{"compound": "MoAu4Te2S2", "space_group": "No. 147", "system": "NSP calculation", "method": "r2SCAN+rVV10", "formation energy from the elements [eV atom⁻¹]": 0.0}